{"compound": "corundum (aluminum oxide)", "system": "Si_{Al}-Ca_{Al} pair, charge +2, spin 1, about C1 symmetry, nucleus: O with 3 Al at 1.86 to 1.93 Å and 1 Ca at 2.14 Å, 2.15 Å from the atom with the most spin", "method": "r²SCAN on HSE06 geometries", "remark": "in a test radical the isotropic part was over 25% off the all-electron value", "isotropic ¹⁷O hyperfine coupling a [MHz]": -38.2, "axial ¹⁷O hyperfine coupling b (A∥ = a + 2b) [MHz]": -30.6}
{"compound": "monoclinic zirconium dioxide", "system": "Os_{Zr}, charge +2, spin 1, about C1 symmetry, nucleus: O with 1 Os at 2.09 Å, 3 Zr at 2.23 to 2.34 Å and 2 O at 2.38 to 2.39 Å, 2.09 Å from the atom with the most spin", "method": "r²SCAN on HSE06 geometries", "remark": "in a test radical the isotropic part was over 25% off the all-electron value", "isotropic ¹⁷O hyperfine coupling a [MHz]": -0.67, "axial ¹⁷O hyperfine coupling b (A∥ = a + 2b) [MHz]": 2.61}
{"compound": "monoclinic hafnia", "system": "Zr_{Hf}-Mg_{Hf} pair, charge -1, spin 1/2, about C1 symmetry, nucleus: O with 3 Hf at 2.04 to 2.18 Å, 2.71 Å from the atom with the most spin", "method": "DD-PBE0 on HSE06 geometries", "remark": "this charge is never the stable one", "isotropic ¹⁷O hyperfine coupling a [MHz]": -10.2, "axial ¹⁷O hyperfine coupling b (A∥ = a + 2b) [MHz]": -8.59, "net spin on the atom (in its Voronoi cell) [electrons]": 0.048}
{"compound": "HfZrO4", "space_group": "Pc", "system": "Y on Zr's site next to Y on Zr's site, polar orthorhombic phase, Hf and Zr in alternate (001) planes, charge -1, spin 1/2, about C1 symmetry, nucleus: O with 2 Hf at 2.09 to 2.12 Å and 1 Zr at 2.22 Å, 2.71 Å from the atom with the most spin", "method": "HSE06 hybrid DFT", "remark": "this charge is never the stable one", "isotropic ¹⁷O hyperfine coupling a [MHz]": -8.47, "axial ¹⁷O hyperfine coupling b (A∥ = a + 2b) [MHz]": -9.01, "quadrupole coupling eQVzz/h of ¹⁷O [MHz]": 0.88, "field-gradient asymmetry η": 0.64, "net spin on the atom (in its Voronoi cell) [electrons]": 0.051, "net s spin on the atom (in its PAW sphere) [electrons]": 0.001}
{"compound": "tetragonal STO", "space_group": "I4/mcm, No. 140", "system": "Pd_{Ti}, charge -1, spin 1/2, about C1 symmetry, nucleus: O with 1 Ti at 1.89 Å, 1 Pd at 2.00 Å and 4 Sr at 2.63 to 2.89 Å, 2.0 Å from the atom with the most spin", "method": "PBEsol on HSE06 geometries", "remark": "some of the distortion may be the host's own", "isotropic ¹⁷O hyperfine coupling a [MHz]": -15.8, "axial ¹⁷O hyperfine coupling b (A∥ = a + 2b) [MHz]": -3.27, "quadrupole coupling eQVzz/h of ¹⁷O [MHz]": -5.04, "net spin on the atom (in its Voronoi cell) [electrons]": 0.018}
{"compound": "hafnon (hafnium silicate)", "system": "Si_{Hf}-La_{Hf} pair, charge -2, spin 1/2, about C1 symmetry, nucleus: O with 1 Si at 1.63 Å and 1 Hf at 2.09 Å, 2.2 Å from the atom with the most spin", "method": "r²SCAN on HSE06 geometries", "remark": "in a test radical the isotropic part was over 25% off the all-electron value", "isotropic ¹⁷O hyperfine coupling a [MHz]": -46.8, "axial ¹⁷O hyperfine coupling b (A∥ = a + 2b) [MHz]": -8.12}
{"compound": "zircon (ZrSiO4)", "system": "v_{O}-F_{O} pair, charge -2, spin 1/2, about Cs symmetry, nucleus: O with 1 Si at 1.73 Å and 2 Zr at 2.10 to 2.23 Å, 3.89 Å from the atom with the most spin, mean of 2 alike", "method": "r²SCAN on HSE06 geometries", "remark": "in a test radical the isotropic part was over 25% off the all-electron value", "isotropic ¹⁷O hyperfine coupling a [MHz]": -19.8, "axial ¹⁷O hyperfine coupling b (A∥ = a + 2b) [MHz]": -1.23}
{"compound": "beta-Ga2O3", "space_group": "C2/m", "system": "Fe on Ga's site next to interstitial Li, charge +1, spin 5/2, on the Ga site with 6 O at a mean 2.00 Å, about C1 symmetry, nucleus: O with 2 Ga at 1.84 Å and 1 Fe at 1.95 Å, 1.95 Å from the atom with the most spin", "method": "DD-PBE0 on HSE06 geometries", "isotropic ¹⁷O hyperfine coupling a [MHz]": -15.8, "axial ¹⁷O hyperfine coupling b (A∥ = a + 2b) [MHz]": -1.90, "quadrupole coupling eQVzz/h of ¹⁷O [MHz]": 5.92, "net spin on the atom (in its Voronoi cell) [electrons]": 0.112}